{"compound": "intermetallic ScMoFe₄", "space_group": "No. 216", "method": "r2SCAN", "volume-normalized absorption cross section of a small nanosphere in water (400–700 nm) [μm²/μm³]": 12, "volume-normalized absorption cross section of a small nanosphere in water (700–1350 nm) [μm²/μm³]": 2.9}
{"compound": "RaSr₂OsO₆(O₂)", "space_group": "No. 10", "method": "r2SCAN", "energy above the convex hull [meV/atom]": 3, "cohesive energy E_c [eV per atom]": 5.06, "mass density [g/cm3]": 7.04, "formation energy with SOC [eV per atom]": -2.072}
{"compound": "Cs₃SbS₄·H₂O", "space_group": "No. 14", "method": "r2SCAN+rVV10", "ΔE(VB1–VB2) [eV]": 0.00}
{"compound": "SrMg2IrGa", "space_group": "P4/mmm", "method": "r2SCAN", "K_0 [GPa]": 64}
{"compound": "ScB₉N", "space_group": "No. 166", "method": "r2SCAN", "L* (CIELAB colour)": 56, "a* coordinate in CIELAB color space": -9, "CIELAB b*": -7, "CIELAB chroma C*": 11}
{"compound": "KSn₄(PO₄)₃", "space_group": "No. 161", "method": "r2SCAN", "elastic constant C11 [GPa]": 35.7, "elastic constant C12 [GPa]": 3.3, "elastic constant C13 [GPa]": 6.9, "elastic constant C33 [GPa]": 33.3, "elastic constant C44 [GPa]": 15.9, "elastic constant C14 [GPa]": -0.3}
{"compound": "Ce4NpO10", "space_group": "I4/mmm", "method": "r2SCAN", "magnitude of the spin contribution to the neptunium magnetic moment in the presence of SOC [μ_B]": 2.44, "spin contribution to the total magnetic moment with SOC [μB per formula unit]": 2.84}
{"compound": "Na₂PdO₃ (sodium palladium oxide)", "space_group": "No. 12", "method": "r2SCAN", "ΔE(VB1–VB2) [eV]": 0.23}
{"compound": "intermetallic BaPdZn₃", "space_group": "No. 63", "method": "r2SCAN", "L* (CIELAB colour)": 83, "a* coordinate in CIELAB color space": -1, "CIELAB b*": 4, "CIELAB chroma C*": 5}
{"compound": "Al2AsP", "space_group": "P-4m2", "method": "r2SCAN", "size of the As NMR quadrupolar coupling C_Q [MHz]": 10.6, "highest pure quadrupole resonance frequency of arsenic [MHz]": 5.28, "electric field gradient V_zz at P [×10²¹ V/m²]": -0.58, "P quadrupolar asymmetry parameter η_Q": 0.00}
{"compound": "Ba₁₃Sn₈Si₆P₂₂", "space_group": "No. 121", "method": "HSE06", "theoretical band-gap energy [eV]": 1.39}
{"compound": "intermetallic TaIrGa", "space_group": "No. 187", "method": "r2SCAN", "shear modulus G [GPa]": 111, "Young's modulus [GPa]": 290, "Poisson's coefficient ν": 0.30, "mass density [g/cm3]": 16, "incompressibility K [GPa]": 244, "universal elastic anisotropy (A_U)": 0.67}